Computed values

- Pr$_3$Sm$_2$Au$_4$ (space group P6$_3$/mcm): DFT (r2SCAN) volume 27.3 Å³/atom
- HoTeF (space group P-3m1): r2SCAN+rVV10 volume 25.4 Å³/atom
- ZrNi$_3$Au$_2$ (space group R3m): DFT (r2SCAN) volume 14.3 Å³/atom
- PaSc (space group I4$_1$/amd), no spin: DFT (r2SCAN) volume 24.1 Å³/atom